DFT results

CdGa4O7 in #15, Si dopant on a Ga site (site 2 of 2), 1 of 8 replaced by DFT (PBEsol) -> computed widest band gap in the vicinity of the Fermi level 2.050 eV, computed occupied-unoccupied gap 0.000 eV
BiSF in #62 by DFT-LDA -> computed widest band gap in the vicinity of the Fermi level 1.706 eV, computed occupied-unoccupied gap 1.706 eV
β-As2Te3 in R-3m, Ca substituting for Te (6-fold site), 1 in 21 by HISS -> computed widest band gap in the vicinity of the Fermi level 0.918 eV, computed occupied-unoccupied gap 0.918 eV; vs experiment: undoped As2Te3 (C2/m): band gap 1.0 eV (298 K)
Fr3Cu3As2 in R-3m, Ge substituting for As, 1 in 8 by r2SCAN+D3(BJ)-ATM -> computed widest band gap in the vicinity of the Fermi level 0.501 eV, computed occupied-unoccupied gap 0.266 eV
ordered In0.25Ga0.75P in #115, neutral Ga on the In site, 32-site supercell by HSE06 hybrid DFT -> computed widest band gap in the vicinity of the Fermi level 2.151 eV, computed occupied-unoccupied gap 2.151 eV
KTe in P-62m, Rb substituting for K (site 1 of 2), 1 in 18 by r2SCAN+rVV10 -> computed widest band gap in the vicinity of the Fermi level 0.517 eV, computed occupied-unoccupied gap 0.517 eV
langasite-type Sr3Fe3Si2SbO14 by vdW-DF2 (remark: not the ground state) -> computed widest band gap in the vicinity of the Fermi level 0.770 eV, computed occupied-unoccupied gap 0.770 eV
chalcopyrite AgAlTe2, Ru dopant on an Ag site, 1 of 8 replaced by DFT (PBEsol) (remark: doubtful) -> computed widest band gap in the vicinity of the Fermi level 0.306 eV; vs experiment: undoped AgAlTe2 (chalcopyrite, I-42d): band gap 2.35 eV
rhombohedral Bi2Te3 in #166, Sc dopant on a Bi site, 1 of 14 replaced by HSE12s -> computed widest band gap in the vicinity of the Fermi level 1.119 eV, computed occupied-unoccupied gap 1.119 eV; vs experiment: undoped Bi2Te3 (R-3m): band gap 0.13 eV (298 K)
ordered In0.375Ga0.25Al0.375N in #35, Pb dopant on a Ga site (site 2 of 2), 1 of 4 replaced by DFT (PBEsol) -> computed widest band gap in the vicinity of the Fermi level 0.589 eV, computed occupied-unoccupied gap 0.000 eV
BaPdS2 in #63, Se dopant on a S site, 1 of 16 replaced by r2SCAN meta-GGA -> computed widest band gap in the vicinity of the Fermi level 0.411 eV, computed occupied-unoccupied gap 0.411 eV
LiFeO3 in #1, neutral O vacancy defect (site 6 of 6), 30-site supercell by r2SCAN+rVV10 (remark: not the ground state) -> computed widest band gap in the vicinity of the Fermi level 0.359 eV, computed occupied-unoccupied gap 0.226 eV
Be2CuGaTe4 in #121, Zn dopant on a Ga site, 1 of 4 replaced by HSE06 hybrid DFT -> computed widest band gap in the vicinity of the Fermi level 1.565 eV, computed occupied-unoccupied gap 0.000 eV
w-BN in P63mc, Ga substituting for B, 1 in 36 by HSEsol -> computed widest band gap in the vicinity of the Fermi level 6.318 eV, computed occupied-unoccupied gap 6.318 eV; vs experiment: undoped BN (hexagonal, P63/mmc): band gap 6.4 eV (approximate)
H2CuSeO5 in #2, S dopant on an O site (site 5 of 5), 1 of 20 replaced by SCAN+rVV10 (remark: doubtful) -> computed widest band gap in the vicinity of the Fermi level 1.318 eV
Cd3Se2Te in Fdd2, As substituting for Se (site 2 of 3), 1 in 8 by LAK -> computed widest band gap in the vicinity of the Fermi level 1.050 eV, computed occupied-unoccupied gap 0.000 eV